Crystal & Symmetry & System & Theory & Result \\
\hline
ScInN2 & R-3m & +0.75% uniaxial strain along [0001] & PBE & lowest optical phonon frequency at Γ (imaginary shown as negative) 120.8 1/cm; relative permittivity ε_r (electronic contribution, averaged over directions) 9.289 \\
orthorhombic GeHfO4 & Cmmm & - & MACE-MPA-0 (machine-learned potential) & lowest optical phonon frequency at Γ (imaginary shown as negative) 134.4 1/cm \\